Calculated properties

Task: estimate the RPBE//rev-vdW-DF2 result for IrCl2(ads) → IrCl(ads) + Cl(ads) on the Ir(111) surface (remark: this method puts whole depositions too far uphill; a bond is so stretched that an adsorbate may be little more than its pieces).
Answer: reaction energy (each species adsorbed separately) -0.17 eV

Task: estimate the hybrid DFT (HSE06) result for migration of the Co interstitial in diamond cubic Si (Fd-3m) (path: the lowest for long-range travel, charge +1) (remark: the same calculation in r2SCAN missed its lab check).
Answer: lowest principal value of the saddle's elastic dipole less the ground state's orientation average (positive if it expands the crystal) 1.5 eV, middle principal value of the saddle's elastic dipole less the ground state's orientation average (positive if it expands the crystal) 2.4 eV and highest principal value of the saddle's elastic dipole less the ground state's orientation average (positive if it expands the crystal) 3.8 eV

Task: estimate the r²SCAN+rVV10 with PBEsol's Born charges and ε∞ result for anatase TiO2 with 1 B for Ti and 1 interstitial H in 8 formula units (lowest arrangement found, stress-free, space group P1, the ideal anatase cell's axes a ≤ b, single domain at 0 K and fixed strain) (remark: this method missed its lab check; the cell is polar, so this may be a frozen ferroelectric's response).
Answer: lowest principal static permittivity 19.6, middle principal static permittivity 46.0 and highest principal static permittivity 53.0

Task: estimate the B2GP-PLYP-D3(BJ)//ωB97X-D3(BJ) result for gaseous Rh(NH3) (name: amminerhodium).
Answer: electronic energy of the quartet relative to the doublet 0.45 eV

Q: What does one-shot HSE06 on r²SCAN+rVV10 orbitals and geometries give for an unsupported (001) nanosheet comprising 6 cationic layers of t-Hf0.5Zr0.5O2 (P42/nmc) (indexed on a 3.6 × 3.6 × 5.2 Å cell, Hf and Zr in alternate planes, at +1.5% biaxial strain, bare, held to its symmetry) (remark: this method missed its lab check; keeps its phase only while its symmetry is held; the k-mesh can miss a band edge)?
A: The ionisation energy (from the bulk band edge, mean of both faces) is 8.74 eV.

Task: estimate the r²SCAN+rVV10 result for a shorted capacitor of wurtzite AlN (0001) between Pt(001) electrodes (8 cation planes thick, fcc Pt strained to fit the film, abrupt single-domain model, planes counted from the interface that the polarization points away from) (remark: not checked against measurements).
Answer: mean cation Bader charge in cation plane 1 2.40 e, mean cation Bader charge in cation plane 2 2.40 e, mean cation Bader charge in cation plane 3 2.40 e, mean cation Bader charge in cation plane 4 2.40 e, mean cation Bader charge in cation plane 5 2.40 e and mean cation Bader charge in cation plane 6 2.40 e

Task: estimate the RPBE result for a single Rh adatom on Rh(111) with 1/4 ML of adsorbed C (remark: the same calculation in r2SCAN+rVV10 missed its lab check on metal adatoms; the added element's arrangement is assumed).
Answer: adsorption energy from the free atom (negative if bound) -6.155 eV

Q: What does optB88-vdW//r²SCAN+rVV10 give for the reaction O-H* + HfCp2Me2 → O-Hf(C5H5)2Me* + CH4 (HfCp2Me2 = bis(cyclopentadienyl)dimethylhafnium) on TiN(111), with a full layer of O in the places of the next N, and H on one O in three (0.93 nm² cell) (remark: not checked against measurements)?
A: The reaction energy (from the separated reactants to the separated products) is -1.98 eV.

Q: What does rev-vdW-DF2//r²SCAN+rVV10 give for SiMe2(NMe2)2 adsorbed on α-quartz SiO2(0001) with 9.7 geminal silanols per nm² (coverage 0.70 per nm², intact) (remark: the same calculation in r2SCAN+rVV10 missed its lab check)?
A: The adsorption energy (negative if bound) is -0.73 eV.

Q: What does PBEsol on rescaled r²SCAN geometries give for an additional C atom in a-Ta4N5 (in one cell, at the highest saddle of the easiest endless path, with nearby atoms N 1.45, Ta 2.09, Ta 2.22, Ta 2.25, Ta 2.33 Å away, without zero-point energy) (remark: not checked against measurements; for H in metallic glasses such barriers are mostly above the measured ones; a learned potential made the glass)?
A: The activation energy of permeation (per atom, from diamond) is 3.52 eV and the activation energy of diffusion is 3.62 eV.

Task: estimate the scalar-relativistic LDA result for an isolated pair of neutral S and Sc atoms (lowest electronic state found, spin-unrestricted) (remark: unlike r2SCAN's).
Answer: net number of unpaired spins (0.7 Å apart) 3, net number of unpaired spins (0.8 Å apart) 1 and net number of unpaired spins (1.2 Å apart) 1

Task: estimate the harmonic transition-state theory on optB88-vdW//rev-vdW-DF2 result for RuF* → Ru* + F* on O-precovered Ru(0001) (11.8 O/nm²) (A = 1.02 nm²) (remark: the same calculation in rev-vdW-DF2 missed its lab check on clean surfaces' barriers; the products may have a lower form, or attract).
Answer: log10 of the backward rate constant in s⁻¹ (300 °C, per site at unit coverages) 13.1

Task: estimate the PBE0-D3(BJ)//ωB97X-D3(BJ) result for the gas-phase ion-pair formation e⁻ + AuCl(CNMe) → AuCl⁻ + CNMe⁺ + e⁻ (CNMe: methyl isocyanide) (remark: not checked against measurements).
Answer: thermochemical threshold energy at 0 K 12.01 eV

Q: What does HSE06 on r²SCAN geometries give for an O atom (bonded to 2 In, 1 Ga and 1 Zn; 3.09 Å from the defect) at interstitial H (charge +1; as a hydroxyl; nearest metals Ga at 2.5 Å, Zn at 2.5 Å, Zn at 2.7 Å, Ga at 2.7 Å and Ga at 2.8 Å) in amorphous InGaZnO4 (remark: such values missed their lab check; a learned potential made the glass; includes a lasting rearrangement of the glass)?
A: The quadrupole coupling C_Q of ¹⁷O is 2.43 MHz.

Task: estimate the ωB97M-V/C-PCM//B3LYP-D4 result for the Ge wet-etch step modeled by Ge-Ge cleavage of the GeHF2-GeH3 cluster with HF in water (3 additional explicit water molecules, 1 M etchant, associative mechanism) (remark: this method missed its lab check; in ωB97M-V/SMD it lies below a neighboring minimum, so is no barrier from that side).
Answer: Gibbs energy of the first transition state relative to the separated reactants (Ge-F forms and H transfer, 25 °C) 28.6 kJ/mol and Gibbs energy of the third transition state relative to the separated reactants (H transfer, 25 °C) 161.1 kJ/mol

Task: estimate the transition-state theory on optB88-vdW//r²SCAN+rVV10 result for tetrakis(dimethylamido)hafnium adsorbed on a full inhibitor layer of pyrrole (bound by pyrrole → C4H4N* + ½ H2; 4.0 per nm²), less one molecule per cell, on Cu (111), bare (supercell area of 1.48 nm²) (remark: not checked against measurements; the inhibitors move aside, over an unknown barrier; with estimated vibrations).
Answer: Arrhenius activation energy of molecular desorption (250 °C) 1.25 eV, log10 of the rate constant of molecular desorption in s⁻¹ (150 °C) 7.4, log10 of the rate constant of molecular desorption in s⁻¹ (250 °C) 10.3 and log10 of the rate constant of molecular desorption in s⁻¹ (350 °C) 12.2